(100) SnPbSeTe surface in P4/nmm, tetragonal, 6.6 Å film / DFT-PBE / E_vac − E_CBM 4.0 eV